Calculated properties

We ran ωB97M-V/SMD//B3LYP-D4 on the aqueous cleavage of the B-O bond of B(OH)2-OPO(OH)2 (a cluster model of borophosphosilicate glass) by acid hydrolysis with H3O⁺ (3 extra explicit H2O, [etchant] = 1 M, associative pathway) (remark: this method missed its lab check; probably too high, as the hydronium must stay beside the bond) and found that its ΔE_el(separated reactants → product complex) is -67.2 kJ mol⁻¹.
We ran LAK on r2SCAN geometries on an In atom (bonded to 5 O; to 4 O without the defect; 3.04 Å from the defect) at an O vacancy (charge +2; the missing O was bonded to 2 In and 1 Ga; nearest metals In at 2.3 Å, Ga at 2.9 Å, In at 3.0 Å, Ga at 3.7 Å and Ga at 3.8 Å) in amorphous InGaZnO4 (remark: such values missed their lab check, which had only other elements; a learned potential made the glass) and found that its QCC C_Q for In-115 is 246 MHz.
When fcc Cu Σ5 (001) twist grain boundary containing Zn (one solute per 0.64 nm² of boundary area) is calculated with RPBE (remark: the same calculation in r2SCAN missed its lab check), the lowest segregation energy, referenced to a substitutional site in bulk Cu (negative values favour segregation) is -0.11 eV.
When the CF2ClCF2 + F⁻ channel of DEA to gaseous C2F5Cl (parent molecule: chloropentafluoroethane) is calculated with ωB97M-V//ωB97X-D3(BJ) (remark: not checked against measurements), the thermodynamic threshold (T = 0 K) is 1.99 eV.
When gaseous HfCpMe3 (name: (cyclopentadienyl)trimethylhafnium) is calculated with ωB97M-V without VV10//ωB97X-D3(BJ), the molecular dipole moment is 1.61 D.
We ran ωB97X-D3(BJ) on the reaction of SiHCl3 with SiH2Cl2 to form SiHCl2SiHCl2 and HCl in the gas phase and found that its Si-Si distance (new bond in the first product) is 2.32 Å, its Si-Si Mayer bond order (new bond in the first product) is 0.90, its Si Hirshfeld charge (reaction site, first product) is 0.26 e, its new H–Cl bond length in the second product is 1.28 angstrom and its Mayer bond index for the H-Cl bond formed in the second product is 0.99.
When the second intermediate in the aqueous cleavage of the Si-N bond of Si(NH2)(OH)2-N(SiH3)2 (a cluster model of silicon nitride) by HF with H3O⁺ (3 further explicit waters, etchant at 1 mol/L, its parts already together, associative path; at this point: adduct) is calculated with B3LYP-D4/C-PCM, the Si–N distance to the leaving group is 1.979 angstrom, the new Si–F bond length is 1.641 angstrom and the angle of the new bond relative to the bond to the leaving group is 87 °.
When a freestanding 0.96 nm thick membrane with (100) surface orientation, made of iridium in Fm-3m (5-atomic-layer-thick film) is calculated with RPBE on rescaled r2SCAN geometries (remark: not checked against measurements), the energy per atom relative to the bulk crystal at 0 K is 0.494 eV per atom and the excess energy per unit nominal surface area at 0 K is 2.62 J m-2.
When the band of the umbrella of SiH3 bonded to Ge (one mode per cell) at the reacting site after the step SiH4(g) → SiH3* + H* (at the two atoms of one dimer (bare Ge and bare Ge)) on Si(001)-(2×1) slab with the remaining surface sites passivated by hydrogen (A_cell = 2.4 nm²) is calculated with r2SCAN+rVV10 (remark: the product may have lower forms), the ω_harm is 853 cm^-1 and the harmonic frequency with H replaced by D is 633 cm^-1.
We ran r2SCAN+rVV10 on a free-standing (001) film of 6 cation layers cut from polar orthorhombic (Pca21) Hf0.5Zr0.5O2 (polar axis c, Hf and Zr in alternate planes, 1×2 cell, with 2 × (OH⁻ added on the positive face and H⁺ added on the negative face), doped with 2 N for O and 1 O vacancy per 53 Å² cell, dopants in the outermost cation layer at the polarization's negative face) (remark: not checked against measurements; includes a lasting rearrangement of the host; sensitive to the arrangement of H; the k-mesh can miss a band edge) and found that its ionization potential of the positively poled surface is 6.46 eV, its ionization energy of the negative polar surface is 6.55 eV, its electron affinity E_vac − E_C on the side with positive bound polarization charge is 2.65 eV, its E_vac − E_CBM at the negative polar face is 2.74 eV and its theoretical bandgap energy (counting any surface states) is 3.81 eV.
When the band of the C-C stretch of CH bonded to two C and Hf (the higher in wavenumber of 2 such; 2 modes per cell) at the reacting site before the step O-Hf(C5H5)(NMe2)2* → O-HfH(C5H5)(NMe2)* + MeN=CH2 (earlier: HfCp(NMe2)3 binds at O-H and loses NMe2 as HNMe2) on α-cristobalite SiO2(101) with 4.9 single silanols per nm² (1.6 nm² cell) is calculated with r2SCAN+rVV10 (remark: such values missed their lab check in r2SCAN+rVV10), the lowest harmonic frequency in the band is 1389 cm^-1 and the harmonic frequency ω of the band's highest-frequency mode is 1395 cm^-1.
When one impact of a neutral 4 eV Xe atom on clean (111) surface of platinum (target at 0 K, bombarded at 45° to the normal, line of incidence 1.31 and 1.61 Å from two Pt atoms in the top surface plane, depth zero at the highest host atom, negative on the vacuum side) is calculated with r2SCAN molecular dynamics (remark: one trajectory, not a mean), the potential energy change at 161 fs is 1.50 eV, the potential energy change at 173 fs is 1.45 eV, the potential energy change at 245 fs is 0.89 eV, the potential energy change at 305 fs is 0.74 eV, the potential energy change at 335 fs is 0.54 eV and the potential energy change at 407 fs is 0.44 eV.
When the model's 10 Si atoms bonded to two O and two Si in the Si in a stack of ZrO2 on Si(001) with an interfacial SiO2 layer is calculated with PBEsol on HSE06 geometries (remark: atoms' shifts narrowly missed their lab check; one small model of the interface; the frozen core made Si's shifts 12% too large in test molecules), the mean initial-state ΔBE(Si 2p) relative to the Si interior average is 0.92 eV, the initial-state Si 2p XPS shift (minimum, referenced to the average peak position inside the Si) is 0.68 eV and the Si 2p ΔBE_max (initial state, vs. Si-interior mean) is 1.20 eV.
When gas-phase fragmentation of the TaCl5(C2H4)⁻ anion to Cl⁻ and neutral TaCl4(C2H4) is calculated with ωB97M-V//ωB97X-D3(BJ) (remark: not checked against measurements), the dissociation energy at 0 K is 2.64 eV.
When a nearest-neighbor V_O–C_Al pair in alpha-aluminum(III) oxide (charge 0, spin 1/2, about C1 symmetry, nucleus: O with 1 C at 1.47 Å and 3 Al at 1.94 to 2.13 Å, 1.47 Å from the atom with the most spin) is calculated with HSE06 (remark: this charge is never the stable one), the PAW-sphere p spin population of the atom is 0.021 electrons.
When the gas-phase dissociative ionization e⁻ + HfH(iPr)3 → HfH(iPr)2⁺ (rearranged) + iPr + 2 e⁻ is calculated with B2GP-PLYP-D3(BJ)//ωB97X-D3(BJ) (remark: not checked against measurements), the thermodynamic threshold (T = 0 K) is 8.54 eV.
We ran rev-vdW-DF2 on the band of the rock of CH3 bonded to N (the 2nd highest in wavenumber of 4 such; one mode per cell) at the reacting site after the step SiMe3(NMe2) → SiMe3* + NMe2* on bare AlN(10-10) (A_cell = 0.9 nm²) (remark: not checked against measurements; the product may have lower forms) and found that its out-of-plane IR intensity per cell is 0.9 km/mol.
We ran RPBE ΔSCF on r2SCAN+rVV10 geometries on a C atom (in C13H17HfO; bonded to 3 H and C; C-C 1.49 Å) of reacted Hf(MeCp)2Me(OMe) (split into C13H17HfO (on Ru) and CH3 (on Ru)) on adsorbate-free Ru(0001) (θ = 0.63 nm⁻²) (remark: its lab check passed, but had no case like this; other products may be lower) and found that its C 1s XPS peak position on a Fermi-referenced binding-energy scale calibrated with one measured line is 284.91 eV.
When gaseous Ti(iPr)(OMe)3 (name: isopropyltrimethoxotitanium) is calculated with ωB97M-V//ωB97X-D3(BJ), the C 2p weight in the hole orbital created by vertical ionization is 55 %, the Ti 3d weight in the hole orbital created by vertical ionization is 20 %, the H 1s weight in the hole orbital created by vertical ionization is 14 % and the RMS radius of the orbital vacated by vertical ionization is 1.6 angstrom.
When the transition state of the gas-phase protolysis Ir(MeCp)(cod) + HI → Ir(cod)I + MeCpH (singlet path; MeCpH: 1-methylcyclopentadiene, cod: 1,5-cyclooctadiene) is calculated with ωB97X-D3(BJ), the magnitude of the imaginary vibrational frequency is 177 cm^-1 and the Hirshfeld group charge Q of the atoms originating from the first reactant is 0.58 e.
We ran ωB97X-D3(BJ) on gaseous LaCl3(SMe2)⁺ (doublet, cation of: trichloro(dimethyl sulfide)lanthanum) and found that its Hirshfeld charge on La is 0.97 e, its least positive chlorine partial atomic charge (Hirshfeld) is -0.27 e, its Hirshfeld charge of the most positive chlorine atom is -0.17 e, its Hirshfeld charge on the dimethyl sulfide ligand is 0.74 e, its integrated spin density on the La atom (Hirshfeld partitioning) is 0.01 and its minimum stockholder (Hirshfeld) spin population at an individual Cl atom is 0.00.
We ran scalar-relativistic r2SCAN on the Li + O system (two neutral atoms in free space) (unrestricted formalism, lowest electronic state obtained) and found that its ⟨S²⟩(R = 1.2 Å) is 0.76 and its ⟨S²⟩(R = 1.3 Å) is 0.76.
When C2H4NO2⁻ binding to [Au(H2O)4]³⁺ in water (giving [Au(C2H5NO2)(OH)(H2O)2]²⁺ + H2O) (ligand, in any protonation state: glycinate) is calculated with DLPNO-CCSD(T)/CBS//B3LYP-D4 plus ωB97M-V/SMD solvation with no outer waters (remark: the same calculation in ωB97M-V/SMD missed its lab check; the method's mean absolute error on like measurements is 9.5 log units), the log10 K_assoc at T = 25 °C is 47.0.
We ran HSE06 on a nearest-neighbor H_i–V_Hf pair in hafnium(IV) silicate in I4_1/amd (charge 0, spin 1/2, about C1 symmetry, nucleus: Hf with 8 O at 1.99 to 2.40 Å, 2.4 Å from the atom with the most spin) (remark: this charge is never the stable one) and found that its atomic spin population (Voronoi partitioning) is -0.008 electrons, its PAW-sphere p spin population of the atom is -0.001 electrons and its atomic d spin population ρ_d (PAW sphere) is -0.007 electrons.